{"formula": "Ni2GaAl", "sg": "Fm-3m, No. 225", "xc": "DFT-PBEsol", "N(E) within ~0.2 eV of EF [states/eV per atom]": 0.421, "average vF [10⁵ m/s]": 7.233}
{"formula": "SnGe6Pb", "sg": "Pm, No. 6", "case": "-2% isotropic strain within the (100) plane", "xc": "DFT-PBE", "remark": "doubtful: the k-mesh, or the interpolation on it, may be too coarse", "N(E) within ~0.2 eV of EF [states/eV per atom]": 0.102}